Calculated properties

Formula & Functional & Remark & Reaction enthalpy at 298 K [kJ/mol] \\
\hline
gas-phase reaction RhF3 → RhF2 + F & ωB97M(2)//PBE0-D3(BJ) & not checked against measurements & 247.5 \\
the gas-phase reaction BH2F → BHF + H & r²SCAN+rVV10//PBE0-D3(BJ) & not checked against measurements & 415.6 \\
the gas-phase reaction Al(CH3CH(CH3)O)(C2H5)2 → Al(C2H5)2(CH3) + CH3CHO & CCSD(T)//PBE0-D3(BJ) & not checked against measurements & 181.5 \\
the gas-phase protolysis MoO2I2 + HCl → MoO2ClI + HI & PW6B95-D3(BJ)//ωB97X-D3(BJ) & the same calculation in ωB97M-V missed its lab check on transition metals' reaction enthalpies & 3.8 \\